Task: estimate the GGA-PBEsol result for a Ca3InGa(001) slab (space group Cmcm, #63) (thickness t = 5.3 Å).
Answer: surface formation energy 0.66 J/m^2

Task: estimate the PET-OMat-S (machine-learned potential) result for a neutral missing silicon atom (4-fold site) in Sr2Au4InSi3 (space group P-4m2, #115) (30-atom simulation cell, with respect to the elemental phases).
Answer: E_f 0.10 eV

Task: estimate the DFT-LDA result for La2AsTe (space group R-3m).
Answer: density of states within about 0.4 eV of the Fermi energy 0.451 states/eV per atom

Task: estimate the GGA-PBEsol result for a NbFeP(010) slab (space group Pnma, #62) (thickness t = 3.6 Å).
Answer: average nearest-neighbor distance 2.326 Å, film thickness (nucleus to nucleus) 2.357 Å and closest atom–atom distance 2.294 Å

Q: What does HSE give for a neutral missing aluminum atom in GaAlBN3 (space group P2_1, #4) (36-atom host supercell)?
A: The computed max. energy gap near EF is 2.846 eV, the computed gap between the highest occupied and lowest unoccupied levels is 0.424 eV, the net μ_spin per cell is 3 μB and the largest single-site spin moment (m_max) is 0.535 μB.

Task: estimate the GGA-PBEsol result for substitutional magnesium on the silver site in CaAu10Ag2 (space group P-1, #2) (site fraction 1/4).
Answer: ΔE_sub -1.26 eV

Task: estimate the GGA-PBEsol result for a Mg2Zn2Al(100) slab (space group P4/mbm, #127) (thickness t = 16.5 Å).
Answer: surface formation energy 1.07 J/m^2

Q: What does DFT-LDA give for a neutral tellurium-on-selenium antisite (next to 3 Cd and 1 Hg) in Cd2HgSe2Te (space group Cm, #8) (36-atom simulation cell, with respect to the elemental phases) (remark: doubtful: it includes the strain energy of another functional's geometry)?
A: The E_f is 0.14 eV.

Q: What does MS-B86bl give for a neutral scandium interstitial in MgScZn3 (space group P2_1/m, #11) (40-atom host supercell)?
A: The density of states within about 0.4 eV of the Fermi energy is 0.502 states/eV per atom.

Q: What does PBEsol+D3(BJ) give for a 2D sheet of BiSbTe2Se?
A: The computed max. energy gap near EF is 0.643 eV and the computed gap between the highest occupied and lowest unoccupied levels is 0.643 eV.

Q: What does GGA-PBEsol give for HfSnS2Te2 (space group Imma, #74)?
A: The lattice parameter along the a axis is 7.638 Å, the unit cell dimension b is 7.816 Å and the c is 10.72 Å.

Q: What does r²SCAN give for a neutral missing titanium atom in SrTi2Nb2O6 (space group P4/mmm, #123) (44-atom simulation cell, with respect to the elemental phases)?
A: The E_f is 4.88 eV.